DFT results

Crystal	Symmetry	Case	Method	Remark	Result
Si3H8_ad on the Si termination of tetragonal MoSi2(112) already bearing I adatoms at an areal density of 5.6 nm⁻²	-	surface cell area 1.24 nm²	optB88-vdW//rev-vdW-DF2	the same calculation in rev-vdW-DF2 missed its lab check on clean surfaces; the surface itself rearranges; the search may have missed a lower arrangement of the layer	energy of adsorption (negative = exothermic) -0.59 eV; weakening of adsorption relative to the clean surface (positive if weaker) 0.05 eV
amorphous In-Zn oxide (In:Zn = 1:2)	-	In atom (bonded to 5 O at 2.10 to 2.26 Å), defect-free, quenched sample 6	HSE06 on r²SCAN geometries	such values missed their lab check, which had only other elements; a learned potential made the glass	¹¹⁵In quadrupole coupling C_Q (eQV_zz/h) -191 MHz
β-Si3N4(0001) with 6.0 NH2/nm² and 6.0 NH/nm²	-	band of the torsion of CH3 bonded to C (mixed with the rock of CH3 bonded to C; skeletal bend at Ru bonded to six C and N; one mode per cell) at the reacting site after the step Ru(dmbd)(CO)3 → Ru(dmbd)(CO)2* + CO (dmbd = 2,3-dimethylbutadiene), cell area 1.5 nm²	DFT (PBEsol)	not checked against measurements; the product may have lower forms	IIR per cell (E ⊥ surface) 0.2 km/mol
bare MgO(100)	-	C atom (bonded to O and 2 C, and to O of the surface) of intact adsorbed hexafluoroacetylacetone (enol), coverage 0.71 per nm²	HSE06 ΔSCF on r²SCAN+rVV10 geometries	its lab check passed, but had no case like this; at best metastable, as a reacted form is lower; a bond of the surface opens	C 1s binding energy (referenced to the vacuum level of the adsorbate-free surface, calibrated to one measured line) 293.20 eV
Ru(0001) surface with a 1/4 ML p(2×2) oxygen adlayer in hcp hollow sites	-	C atom (in C13H17HfO; bonded to 3 H and C; 3.1 Å above the adsorbate-free surface's top heavy atom) of reacted Hf(MeCp)2Me(OMe) (split into C13H17HfO (on O) and CH3 (on Ru)), θ = 0.57 nm⁻²	PBEsol ΔSCF on r²SCAN+rVV10 geometries	not checked against measurements; other products may be lower	core-level C 1s binding-energy shift (relative to C bonded to 3 H and C in gaseous Hf(MeCp)2Me(OMe), after adding the adsorbate-free surface's work function) -0.29 eV
am-InGaZnO4	-	In atom (with a share of the trapped electrons; neighbours O at 2.17, 2.18, 2.23 and 2.28 Å; nearest metal In at 2.90 Å; 1.86 Å from the defect) at an O vacancy holding one H (charge -1; as H on metal; the missing O was bonded to 2 In and 1 Zn; nearest metals In at 1.8 Å, In at 1.9 Å, Zn at 2.2 Å, Ga at 2.8 Å and Ga at 3.0 Å)	HSE06 ΔSCF on r²SCAN geometries	not checked against measurements; a learned potential made the glass; the structure isn't a minimum in HSE06; it may ionize in a larger cell; metals trap two of the electrons, and in HSE06 such forms are almost never as stable as charge +1; without the cell's charged background, about 0.2 eV higher per unit of positive charge	ΔBE(In 3d) relative to the In mean in the defect-free film -0.49 eV
GaN	-	tantalum substituting for gallium (Ta_Ga), charge +1, spin 1/2, about Cs symmetry, nucleus: Ga with 4 N at 1.93 to 1.97 Å, 3.28 Å from the atom with the most spin, mean of 2 alike	PBEsol on HSE06 geometries	-	⁶⁹Ga quadrupole coupling constant 14.3 MHz; N↑ − N↓ in the atom's Voronoi cell 0.008 electrons
amorphous indium gallium zinc oxide with an atomic ratio of In:Ga:Zn = 2:1:2	-	Ga atom (with a share of the trapped electrons; neighbours O at 1.86, 1.89 and 1.94 Å; nearest metal In at 2.69 Å; 1.48 Å from the defect) at an O vacancy with one H 3.2 Å away (charge -1; as H on metal; the missing O was bonded to 1 In, 1 Ga and 2 Zn; the metals nearest to the vacant site are Ga at 1.5 Å, In at 1.9 Å, Zn at 2.2 Å, In at 3.0 Å and In at 3.6 Å)	LAK ΔSCF on r²SCAN geometries	not checked against measurements; a learned potential made the glass; metals trap two of the electrons, and in HSE06 such forms are almost never as stable as charge +1; without the cell's charged background, about 0.2 eV higher per unit of positive charge	ΔBE(Ga 2p) relative to the Ga mean in the defect-free film -0.49 eV
reaction Cu(Me-amd)* → Cu(CH3NC(CH3)NCH2)* + H* on Al-terminated θ-CuAl2(001) precovered with 15.7 Al per nm²	-	1.46 nm² cell, Me-amd: N,N'-dimethylacetamidinate	harmonic transition-state theory on r²SCAN+rVV10//rev-vdW-DF2	the same calculation in rev-vdW-DF2 missed its lab check on clean surfaces' barriers; the surface itself rearranges; no saddle was found on the path; may be too fast, as any rise to the separated fragments isn't counted	log10 of the reaction probability per gas-surface collision at 300 °C 0.0
alpha-Ga2O3	R-3c	zinc substituting for gallium (Zn_Ga), charge state +1, 2 unpaired electrons, free-carrier scattering neglected, defect concentration 1 × 10²⁰ cm⁻³	PBEsol (partly with r²SCAN force constants) + T-matrix and Boltzmann transport	the same calculation in r2SCAN missed its lab check on dopants that give free carriers; the defect's scattering is probably a little low; leaves out scattering by the defect's spin or reorientation; the change in the bonds probably reaches beyond the atoms calculated; sensitive to a small gap between the defect's levels	average rate of phonon scattering by defects at 1.5 THz from bond-stiffness changes alone 1.5 ns⁻¹; average rate of phonon scattering by defects at 2 THz from bond-stiffness changes alone 4.8 ns⁻¹; average rate of phonon scattering by defects at 3 THz from bond-stiffness changes alone 51 ns⁻¹; average rate of phonon scattering by defects at 4 THz from bond-stiffness changes alone 60 ns⁻¹; average rate of phonon scattering by defects at 6 THz from bond-stiffness changes alone 55 ns⁻¹; average rate of phonon scattering by defects at 8 THz from bond-stiffness changes alone 120 ns⁻¹
amorphous In-Ga-O with In:Ga = 1:5	-	Ga atom (bonded to 5 O; to 4 O without the defect; 3.92 Å from the defect) at an O vacancy (charge +2; the missing O was bonded to 1 In and 2 Ga; nearest metals In at 1.9 Å, Ga at 2.0 Å, Ga at 2.6 Å, Ga at 2.7 Å and In at 3.3 Å)	DFT (r2SCAN)	not checked against measurements; a learned potential made the glass; includes a lasting rearrangement of the glass; without the cell's charged background, about 0.2 eV higher per unit of positive charge; with the core hole its sign may differ	Ga 1s binding energy shift without final-state effects, relative to the Ga average in the defect-free film -0.05 eV; initial-state Ga 1s core-level binding energy shift relative to the same atom in the defect-free structure -0.07 eV
monoclinic HfO2	-	vacancy–barium defect pair (V_O–Ba_Hf), charge -3, spin 1/2, on the O site with 3 Hf at a mean 2.08 Å, about C1 symmetry, nucleus: Hf with 7 O at 2.11 to 2.24 Å, 3.23 Å from the atom with the most spin	DD-PBE0 on HSE06 geometries	-	N↑ − N↓ in the atom's Voronoi cell 0.116 electrons
amorphous In2O3	-	O atom (bonded to 3 In; to 4 In without the defect; 3.11 Å from the defect) at interstitial H (charge -1; as a hydroxyl; nearest metals In at 2.5 Å, In at 2.6 Å, In at 2.8 Å, In at 2.9 Å and In at 3.3 Å)	DFT (r2SCAN)	not checked against measurements; a learned potential made the glass; it may ionize in a larger cell; metals trap two of the electrons, and in HSE06 such forms are almost never as stable as charge +1; without the cell's charged background, about 0.2 eV higher per unit of positive charge; with the core hole its sign may differ	O 1s binding energy shift without final-state effects, relative to the O average in the defect-free film 0.03 eV; initial-state O 1s core-level binding energy shift relative to the same atom in the defect-free structure -0.18 eV
acetylacetone (enol) adsorbed on α-cristobalite SiO2(101) with 4.9 Si-H per nm²	-	adsorbed as the whole molecule, 0.61 per square nanometre	r²SCAN+rVV10	not checked against measurements; at best metastable, as a reacted form is lower in r2SCAN+rVV10	adsorption energy, defined as E(adsorbate/surface) − E(surface) − E(free adsorbate) -0.43 eV
4H-SiC	P6_3mc	oxygen–aluminum defect pair (O_C–Al_Si), most stable geometry for each charge state	hybrid DFT (HSE06)	not checked against measurements	lowest eigenvalue of the elastic dipole tensor in charge state -1, with the Fermi level at the VBM (positive for lattice expansion) -0.2 eV; P2 (principal elastic dipole components ordered P1 ≤ P2 ≤ P3, positive = expansive), q = -1, EF = E_VBM 5.2 eV; largest principal value of the elastic dipole tensor in charge state -1 with the Fermi level at the VBM (positive for lattice expansion) 19.5 eV
cubic Mo	Im-3m	Al_Mo + B_i defect complex, 108-site supercell, pair separation 4.77 Å, 1 common host neighbor, B coordinated by 6 Mo	DFT (r2SCAN)	not checked against measurements; too high if a lone guest has a lower form; the interaction reaches far, so further shells and periodic images may matter	pair binding energy (positive when binding is favorable) 0.364 eV
BN	F-43m	C on N's site next to O on N's site, charge 0, Cs symmetry, atom: the defect's C, with 4 B as neighbours	HSE06 at r²SCAN's lattice	-	Einstein frequency along the stiffest axis (all other atoms fixed) 1055 1/cm
amorphous Ga-Zn-O with Ga:Zn = 1:5	-	O atom (bonded to 4 Zn; 2.65 Å from the defect) at an O vacancy (charge +2; the missing O was bonded to 5 Zn; nearest metals Zn at 2.3 Å, Zn at 2.3 Å, Zn at 2.4 Å, Zn at 2.6 Å and Zn at 2.7 Å)	HSE06 on r²SCAN geometries	such values missed their lab check; a learned potential made the glass; includes a lasting rearrangement of the glass	C_Q (e²qQ/h) of ¹⁷O -3.14 MHz
AlF2 adsorbed on the Al-terminated Ni2Al3(10-11) surface	-	-	r²SCAN+rVV10//rev-vdW-DF2	the same calculation in rev-vdW-DF2 missed its lab check	formation energy with Al(s), HF(g) and H2(g) as reference states -3.92 eV
ordinary As-As bond with 2 additional fluorine atoms close to the interface between an Al2O3 overlayer and As-terminated GaAs(001)	-	1.0 Å below the upper Al2O3/As-terminated GaAs(001) interface (interface 1), in the GaAs	hybrid DFT (HSE06)	one site in one model; the passivant doesn't stay bonded at the defect; the defect moves or rebonds away from this site; not checked against measurements	total energy gain from adding 2 free F atoms, charge state -1 throughout 9.45 eV; energy released on binding 2 free F atoms, EF = E_VBM of GaAs 9.66 eV; energy released on binding 2 free F atoms, EF at mid-gap of GaAs 10.91 eV; energy to remove 2 F atoms to the free-atom limit, Fermi level at the bottom of the GaAs conduction band 12.16 eV
indium replacing one tantalum atom 0.6 Å below the nitrogen-terminated (10-11) face of ε-phase TaN	-	off-site relaxation of In	BEEF-vdW on rescaled rev-vdW-DF2 geometries	the same calculation in rev-vdW-DF2 missed its lab check on pure metals	reaction energy of In-for-Ta substitution by InH3 gas, with 3/2 H2(g) and solid Ta as by-products -1.08 eV
V_O+H near the interface of Al2O3 and As-terminated In0.5Ga0.5As(001)	-	a-Al2O3 region, 2.8 Å from interface 1 (top face of As-terminated In0.5Ga0.5As(001) facing Al2O3)	hybrid DFT (HSE06)	one site in one model; this method missed its lab check	isotropic Al-27 hyperfine coupling constant of the atom with the largest spin density, charge state 0 760.6 MHz
orthorhombic antipolar HfO2 (space group No. 61, Pbca) containing thulium on 6.25% of its cation sites and charge-balancing oxygen vacancies on 1.56% of its O sites	-	fully relaxed Hf30Tm2O63 supercell, one special quasi-random structure	r²SCAN+rVV10	-	average AIM (Bader) charge of Tm 2.22 e; average AIM (Bader) charge of Hf 2.73 e; average AIM (Bader) charge of O -1.37 e
O interstitial near the o-Hf0.5Zr0.5O2(100)/a-SiO2 interface	-	0.1 Å into the orthorhombic Hf0.5Zr0.5O2 from interface 1, bonded to 2 Hf + 1 Zr at charge +1, bonded to 1 Hf + 1 Si + 1 Zr at charge -2	HISS	one site in one model; a metastable level in HSE06; the defect moves or rebonds away from this site; the same calculation in HSE06 missed its lab check	ε(0/-1) − E_VBM (orthorhombic Hf0.5Zr0.5O2) 3.32 eV; ε(-1/-2) − E_VBM (orthorhombic Hf0.5Zr0.5O2) 2.15 eV
(10-10) surface of LaCl3	-	top La atom (originally bonded to 8 Cl) carrying 2 THF, 1.96 nm² surface cell	r²SCAN+rVV10	a state may be metastable	La Bader charge 2.22 e; total ligand charge by Bader partitioning 0.08 e; Δz of the La atom (positive outward) 0.70 Å; minimum La-surface bond length 2.92 Å; number of remaining La–surface bonds 7
tetragonal P4mm KNbO3(001) ferroelectric capacitor with Rh(001) electrodes under short-circuit boundary conditions	-	N = 16 cation planes, bottom termination NbO2, top termination KO, fcc Rh electrodes strained into registry with the film, abrupt monodomain model, P up obtained spontaneously from P down, counting from the bottom interface	r²SCAN+rVV10	not checked against measurements	mean Bader charge per cation in cation plane 7 2.85 e; mean Bader charge per cation in cation plane 8 0.83 e; mean Bader charge per cation in cation plane 9 2.85 e; mean Bader charge per cation in cation plane 10 0.83 e; mean Bader charge per cation in cation plane 11 2.85 e; mean Bader charge per cation in cation plane 12 0.83 e
amorphous In-Zn-O with In:Zn = 1:1	-	In atom (bonded to 5 O at 2.07 to 2.24 Å), defect-free quenched configuration #6	HSE06 on r²SCAN geometries	such values missed their lab check, which had only other elements; a learned potential made the glass	¹¹⁵In quadrupole coupling C_Q (eQV_zz/h) -177 MHz
gas-phase reaction Zr(OtBu)4 + H2O → Zr(OH)(OtBu)3 + tBuOH	-	-	transition-state theory on ωB97M(2)//PBE0-D3(BJ)	not checked against measurements; the saddle lies below the separated products; the reactants first form a complex; the barrier from the reactants' complex may be much higher	log10 of the pseudo-first-order rate coefficient (s⁻¹) at 200 °C under 100 Pa of the co-reactant 0.6; log10 of the pseudo-first-order rate coefficient (s⁻¹) at 300 °C under 100 Pa of the co-reactant 0.6; log10 of the pseudo-first-order rate coefficient (s⁻¹) at 400 °C under 100 Pa of the co-reactant 0.5
tetragonal ordered Ge0.25Si0.75	P-4m2	magnesium substituting for silicon (Mg_Si), at the 2g position of the ordered alloy, a site surrounded by 2 Si and 2 Ge atoms at 2.38 Å on average	DD-RSH-CAM	a charge may not be stable; this method missed its lab check	minimum stable charge q_min -2 e
amorphous In-Ga-O with In:Ga = 3:1	-	O atom (bonded to 4 In; 3.04 Å from the defect) at an O vacancy holding one H (charge +1; as H on metal; the missing O was bonded to 4 In; nearest metals In at 1.9 Å, In at 2.3 Å, In at 2.6 Å, In at 2.8 Å and In at 3.3 Å)	DFT (r2SCAN)	such values missed their lab check; a learned potential made the glass	C_Q (e²qQ/h) of ¹⁷O 2.44 MHz; electric field gradient asymmetry parameter 0.67
reaction SiCl4* → SiCl3* + Cl* on Si-terminated PtSi(011) (axes b < a < c) precovered with 5.7 Cl per nm²	-	surface cell area 1.58 nm²	r²SCAN+rVV10//rev-vdW-DF2	the same calculation in rev-vdW-DF2 missed its lab check on clean surfaces' barriers; the barrier may be too high, as the path starts above the reactants' lowest state; the saddle has no imaginary mode on a rigid slab; the layer rearranges into a higher form than its reference, and a lower one may exist	saddle-point energy with respect to the gaseous reactant 1.95 eV; difference in gas-referenced transition-state energy between the covered and clean surfaces (covered − clean) 1.84 eV
corundum (Al2O3)	-	zirconium–germanium defect pair (Zr_Al–Ge_Al), charge -2, atom: Ge with 3 O at 2.03 to 2.04 Å and 1 Al at 2.48 Å, part of the defect	HSE06 ΔSCF on r²SCAN geometries	such values missed their lab check	ΔEB(Ge 2p) relative to Ge_Al (q = +1) -5.06 eV